MoTi₄N₅ in C2/m | DFT (PBEsol) | bulk modulus: 310 GPa
Si₂GeN₄ in P2₁/m | r2SCAN meta-GGA | calculated widest gap near the Fermi level: 4.260 eV | calculated gap between filled and empty levels: 4.260 eV
TaO2 in I41/amd, (110) surface, 5.7 Å film | DFT (PBEsol) | work function: 3.8 eV
BiSbSe₃ in R3m | PET-OMat-S+D3(BJ) (machine-learned potential) | lowest optical phonon at the zone centre (negative if imaginary): 47.74 cm⁻¹
lanthanum diiodide in I4/mmm, nanosheet, 2 ML | PBE+D3(BJ) | calculated band gap: 0.0 eV [lab value: bulk LaI2 (I4/mmm): band gap 0 eV (metallic, no gap)]
L12 PdNi₃ in Pm3̄m | DFT-LDA | density of states within about 0.2 eV of the Fermi level: 1.806 states/eV per atom | mean Fermi velocity: 2.427 10⁵ m/s | spin polarisation near the Fermi level: -76.53 % | largest spin moment on one atom: 0.697 μB
ZrTiN2 in R-3m, (10-10) surface, 5.4 Å film | DFT (PBE) | mean distance to the nearest neighbour: 1.998 Å | distance between the film's outermost nuclei: 4.246 Å | shortest distance between two atoms: 1.923 Å
Ge₇Si₃ in Cm, B_Si (site 3 of 3), sublattice concentration 1/9 | PET-OMAD-S (machine-learned potential) | substitution energy: 0.7 eV
MoHfN₂ in P6̄m2 | DFT (PBEsol) (remark: without LO-TO splitting) | top optical phonon: 611 cm⁻¹
aluminum nitride, nanosheet | PBE+D3 | electron affinity: 2.3 eV
In₂SbBi in P2₁/m | SCAN (remark: doubtful) | density of states within about 0.2 eV of the Fermi level: 0.242 states/eV per atom
beta-tin silicon | PW91 | density of states within about 0.2 eV of the Fermi level: 0.352 states/eV per atom | mean Fermi velocity: 12.57 10⁵ m/s
Mo₂S₃Se in Pm | DFT-LDA (remark: doubtful) | mean electron mass: 0.65 electron masses
MoWSe₄ in C2/m | PBE+D3(BJ) | lattice constant a: 26.14 Å | lattice constant b: 3.279 Å | lattice constant c: 5.680 Å | density: 8.328 g/cm³ | mean distance to the nearest neighbour: 2.529 Å | β of the conventional cell: 102.5 °
NbTaN in P4/nmm, (1 0 0) surface plane, 7.8-Å-thick slab | DFT-LDA | calculated band gap: 0.0 eV
NaGeTaO₅ in C2/c, neutral V_O (next to 1 Ge and 1 Ta), 32 atoms/cell | PBE0@PBE | calculated widest gap near the Fermi level: 4.776 eV | calculated gap between filled and empty levels: 4.776 eV
Ag₂BaS₂ in P3̄m1, (112̄0) surface plane, 8.8-Å-thick slab | DFT (PBE) | mean distance to the nearest neighbour: 2.665 Å | distance between the film's outermost nuclei: 6.654 Å | shortest distance between two atoms: 2.509 Å
GeSi9C2 in Pm, neutral Cu interstitial, 24-atom cell | DFT (PBEsol) | largest shift of a host atom: 0.196 Å
Sn₄GaBa in P3m1 | DFT (PBEsol) (remark: doubtful) | density of states within about 0.4 eV of the Fermi level: 0.464 states/eV per atom | energy of mixing from BaSn5 and BaGa5 in the P6/mmm structure: 22.86 meV/atom
NbTiZr₄Hf₂O₁₆ in Imm2 | MACE-MPA-0 (machine-learned potential) | bulk modulus: 200 GPa
WMoN2 in Pnnm, (100) surface, 4.9 Å film | DFT-LDA | work function: 5.0 eV
SnSi₂Ge₅ in P4̄2m | r2SCAN meta-GGA | density: 4.774 g/cm³ | mean distance to the nearest neighbour: 2.454 Å | lattice constant a: 5.716 Å | lattice constant c: 5.728 Å | mean distance from Si to its 4 nearest neighbours: 2.430 Å | mean distance from Sn to its 4 nearest neighbours: 2.580 Å
silica in P6₃22, Ga_Si, sublattice concentration 1/12 | MACE-MPA-0 (machine-learned potential) | substitution energy: 4.5 eV
HgTe in F-43m, (110) surface, 4.7 Å film | PET-OMat-S+D3(BJ) (machine-learned potential) | surface energy: 0.2 J/m²